Computed values

We ran r²SCAN+rVV10 on the band of the rock of CH3 bonded to C (mixed with the rock of CH3 bonded to N; the higher in wavenumber of 2 such; 2 modes per cell) at the reacting site after the step N-H* + Hf(NEtMe)4 → N-Hf(NEtMe)3* + HNEtMe on (101̄0) face of AlN whose topmost Al atoms each carry one NH₂ and whose topmost N atoms each carry one H (computational cell 0.9 nm² in area) (remark: noisy force constants; the product may have lower forms) and found that its intensity-weighted centroid of the harmonic frequencies is 1091 cm^-1.
When an O atom (neighbours Ga at 1.87 Å (which has 4 O), Zn at 1.88 Å (3 O), In at 2.07 Å (5 O); 3.83 Å from the defect) at an O vacancy (charge 0; the missing O was bonded to 2 In, 1 Ga and 1 Zn; nearest metals In at 1.8 Å, Zn at 1.9 Å, In at 2.3 Å, Zn at 3.2 Å and Ga at 3.2 Å) in amorphous In-Ga-Zn-O (In:Ga:Zn = 1:3:2) is calculated with r²SCAN (remark: not checked against measurements; a learned potential made the glass; includes a lasting rearrangement of the glass; with the core hole its sign may differ), the O 1s BE shift (initial state only) vs. mean O BE of the defect-free film is -0.32 eV and the initial-state O 1s core-level shift (CLS) from the same atom's binding energy in the pristine structure is -0.63 eV.
When a surface Cu atom (bonded to 7 Cu, and to C and Co of the adsorbate; 0.1 Å above the adsorbate-free surface's top heavy atom; one of 3 alike) beside the adsorbed product of the step CoCp(CO)2 → Co(C5H5)(CO)* + CO* on pristine Cu(110) (0.93 nm⁻² coverage) is calculated with r²SCAN+rVV10 (remark: the product may have lower forms), the shortest Cu-Cu bond distance is 2.44 Å, the upper end of the Cu–Cu bond-length range is 2.57 Å, the bond length between surface Cu and adsorbate C is 2.25 Å and the bond length between surface Cu and adsorbate Co is 2.62 Å.
We ran r²SCAN molecular dynamics on the recoil ejection of Zn from the surface of rearranged form of amorphous InGaZnO4 with OH (kick along the outward normal to the Zn atom, which has 4 Zn-O bonds to the surface and lies 1.66 Å below the highest atom, 1.16 nm² cell at 0 K, one trajectory after a recoil of 14.99 eV, the departing fragment being the kicked atoms with any ligands that hung on them, less any that have broken away) (remark: a learned potential made the glass) and found that its height gained by the departing fragment at t = 70.69 fs is 3.51 Å, its height gained by the departing fragment at t = 90.19 fs is 4.02 Å, its height gained by the departing fragment at t = 111.19 fs is 4.52 Å and its height gained by the departing fragment at t = 154.89 fs is 5.00 Å.
When a Zn atom (bonded to 3 O at 1.81 to 2.02 Å) in amorphous In-Ga-Zn-O (In:Ga:Zn = 2:1:3) (pristine, quenched model 5) is calculated with LAK on r²SCAN geometries (remark: such values missed their lab check; a learned potential made the glass), the ⁶⁷Zn NMR quadrupolar coupling parameter C_Q is 51.6 MHz.
When a single Sn adatom on clean MgO(100) is calculated with transition-state theory on r²SCAN+rVV10 (remark: this method missed its lab check on barriers; a lower route may have been missed; assumes that the spin changes freely along the path), the single-path hopping rate in the most favourable direction at 25 °C is 0.14 s⁻¹, the single-path hopping rate in the most favourable direction at 100 °C is 56 s⁻¹, the single-path hopping rate in the most favourable direction at 250 °C is 50000 s⁻¹ and the single-path hopping rate in the most favourable direction at 400 °C is 2.2e+06 s⁻¹.
When an In atom (bonded to 5 O; 2.58 Å from the defect) at interstitial H (charge -1; as a hydroxyl; nearest metals Ga at 2.5 Å, Ga at 2.5 Å, In at 2.6 Å, In at 2.7 Å and In at 2.8 Å) in amorphous In-Ga-Zn oxide (In:Ga:Zn = 4:1:1) is calculated with HSE06 on r²SCAN geometries (remark: such values missed their lab check, which had only other elements; a learned potential made the glass; the structure isn't a minimum in HSE06; metals trap two of the electrons, and in HSE06 such forms are almost never as stable as charge +1), the nuclear quadrupole interaction constant C_Q(¹¹⁵In) is 231 MHz.
When an intermediate of the gas-phase reaction Mo(N(CH3)2)4 + cyclo[NHSiH2NHSiH2] → Mo(NHSiH2NHSiH2N(CH3)2)(N(CH3)2)3 (singlet, with both the old and the new bonds; second reactant: a molecular model of a silazane ring of two Si; surface modeled: silicon nitride) is calculated with ωB97X-D3(BJ), the silicon–nitrogen distance for the bond that the reaction forms is 1.85 Å and the Mayer bond order of the Si–N bond formed in the reaction is 0.76.
When the vacancy–Sn complex (V_{As}–Sn_{In}) in CuAu-I ordered InGaAs₂ (P4̄m2, tetragonal) (In and Ga in alternate (001) planes (the real alloy is mostly random), charge 0, atom: In with 3 As at 2.71 to 2.93 Å, 1 Ga at 2.90 Å and 1 Sn at 3.23 Å, 1.8 Å from the defect) is calculated with HSE06 ΔSCF on r²SCAN geometries (remark: such values missed their lab check, which had only other elements; one k-point can split like atoms by about 0.3 eV), the binding-energy shift of the In 3d photoemission peak from its position in the defect-free material is -0.06 eV.
When Ir on Zr's site in monoclinic ZrO2 (P21/c) (charge 0, spin 1/2, about C1 symmetry, nucleus: Ir with 6 O at 1.94 to 2.12 Å, part of the defect and with the most spin) is calculated with PBEsol on HSE06 geometries, the N↑ − N↓ in the atom's Voronoi cell is 0.658 electrons.
We ran harmonic transition-state theory on rev-vdW-DF2 on the elementary step Pt(CH₂CHCH₂)₂* → Pt(CH₂CHCH₂)(CH₂CHCH)* + H* on the Pt-precovered (17.7 per nm²) Si-terminated PtSi(011) surface, axes b < a < c (slab area 1.58 × 10⁻¹⁴ cm² per cell) (remark: this method missed its lab check on clean surfaces' barriers; DFT didn't follow the whole path; may be too fast, as any rise to the separated fragments isn't counted) and found that its log10 of the reaction probability per incident gas molecule at 300 °C is 0.0.
We ran r²SCAN on an In atom (bonded to 6 O; 3.54 Å from the defect) at interstitial H (charge -1; as H on metal; nearest metals Zn at 1.7 Å, Zn at 1.8 Å, Zn at 2.8 Å, Zn at 3.1 Å and In at 3.5 Å) in amorphous indium zinc oxide with an atomic In:Zn ratio of 1:1 (remark: not checked against measurements; a learned potential made the glass; usually not the lowest form at this charge; without the cell's charged background, about 0.2 eV higher per unit of positive charge; with the core hole its sign may differ) and found that its In 1s BE shift (initial state only) vs. mean In BE of the defect-free film is 0.11 eV and its initial-state In 1s core-level shift (CLS) from the same atom's binding energy in the pristine structure is 0.03 eV.
We ran LAK on r²SCAN geometries on a Zn atom (bonded to 4 O; 3.69 Å from the defect) at an O vacancy (charge 0; the missing O was bonded to 1 In and 3 Zn; nearest metals Zn at 1.3 Å, Zn at 1.5 Å, Zn at 2.1 Å, In at 2.6 Å and In at 3.4 Å) in amorphous indium zinc oxide with an atomic In:Zn ratio of 1:5 (remark: such values missed their lab check; a learned potential made the glass; includes a lasting rearrangement of the glass) and found that its ⁶⁷Zn NMR quadrupolar coupling parameter C_Q is 36.8 MHz.
We ran r²SCAN with semicore states on an O atom (bonded to 3 In at 2.09 to 2.16 Å) in amorphous indium gallium oxide with an atomic In:Ga ratio of 2:1 (pristine, quenched model 3) (remark: such values missed their lab check; a learned potential made the glass) and found that its ¹⁷O quadrupole coupling C_Q (eQV_zz/h) is 4.65 MHz.
We ran DD-RSH-CAM on Ni substituting for Zn in Zn₄SeS₃ (P4̄3m, cubic) (alloy with an ordered atomic arrangement) (remark: a charge may not be stable; this method missed its lab check) and found that its highest stable charge state is 0.00 e and its lowest stable net charge is -1 e.
When the neutral complex [In(CH₂N₅)₂(OH)(H₂O)₃] in water (octahedral, singlet, ligand bound by 2 ring N; ligand, in any protonation state: 5-aminotetrazolate) is calculated with ωB97M-V/SMD//B3LYP-D4 with 12 explicit outer waters, the total outer-water charge (IAO) is -0.12 e.
When the gas-phase reaction La(Me-amd)3 + H2O → La(OH)(Me-amd)2 + HMe-amd (Me-amd: N,N'-dimethylacetamidinato) is calculated with PBE0-D3(BJ) (remark: not checked against measurements), the entropy change of the reaction at 298 K and 1 bar is 35 J/(mol K).
We ran r²SCAN+rVV10 on a vacuum-separated HfO₂ (001) slab containing 6 cation planes and constructed from the non-centrosymmetric orthorhombic structure (space group Pca2_1) (polar c axis, 1×2 supercell, 3 F⁻ adsorbed on the positive surface and as many O replaced by F on the negative surface per 52 Å² cell) (remark: not checked against measurements; it may have no barrier to the lower form; only metastable; the k-mesh can miss a band edge) and found that its electron affinity (EA) on the face with negative polarisation charge is 3.07 eV.
We ran HSE on a Hf atom (bonded to 1 H at 2.02 Å and 7 O at 2.07 to 2.29 Å; bonded to the added H; 3.7 Å into the orthorhombic Hf0.5Zr0.5O2 from the interface) at interstitial H (charge -1; 4.2 Å into the orthorhombic Hf0.5Zr0.5O2 from the interface) in a stack of o-phase Hf₀.₅Zr₀.₅O₂(100) on an amorphous SiO₂ layer (remark: one small model of the interface; the alloy is an ordered stand-in) and found that its ground-state IAO charge of Hf is 1.47 e.
We ran r²SCAN+rVV10 on layered hexagonal (held flat) AlN with Ca on 16.7% of the cation sites and Ti on 16.7% of the cation sites (clamped to the wurtzite phase's (0001) plane at +3% biaxial strain, one quasi-random Al32Ca8Ti8N48 cell) (remark: not checked against measurements) and found that its energy above the wurtzite film is 160.1 meV per formula unit.
We ran r²SCAN on r²SCAN+rVV10 geometries on a free-standing (101) film of 6 cation layers cut from tetragonal (P42/nmc) ZrO2 (indexed on a 3.6 × 3.6 × 5.2 Å cell, bare, doped with 1 Sn for Zr per 45 Å² cell, dopants in the outermost cation layer) (remark: the same calculation in r2SCAN+rVV10 missed its lab check) and found that its segregation energy from the film's middle (negative if favorable) is -0.092 eV per Sn.
When N-doped Si (Fd-3m, 2.3×10²⁰ cm⁻³, 0.463 at.% substitutional N) (periodically repeated neutral impurity with 3m point symmetry, at the pure host's r2SCAN lattice constants, SOC not included) is calculated with LAK on r²SCAN geometries (remark: not checked against measurements; another form is close in energy, and other methods may prefer it; one dopant per cell can't show mixed charge states), the number of free carriers each dopant contributes to the host bands is 0.00.
When a Si dangling bond (backed by three O) near the interface of SiO2 on Si(001) (model 3) (3.6 Å into the amorphous SiO2 from interface 2, total charge 0, reaction: Si• + H2O → Si-OH + H) is calculated with r²SCAN+rVV10 + transition-state theory with a kT/h prefactor (remark: one path at one site in one model; the bonds that change differ from those named; the products have a lower arrangement; not checked against measurements), the zero-point-corrected log10 of the reverse reaction rate in s⁻¹ at 125 °C is 4.3 and the zero-point-corrected log10 of the reverse reaction rate in s⁻¹ at 400 °C is 8.1.
We ran DD-PBE0 on HSE06 geometries on the Sc–Al complex (Sc_{Hf}–Al_{Zr}) in HZO (Pc, monoclinic) (polar orthorhombic phase, Hf and Zr in alternate (001) planes, charge -1, spin 1/2, about C1 symmetry, nucleus: Sc with 7 O at 2.04 to 2.41 Å, part of the defect, 2.41 Å from the atom with the most spin) (remark: not checked against measurements; this charge is never the stable one) and found that its ⁴⁵Sc quadrupolar coupling constant CQ is -28.0 MHz.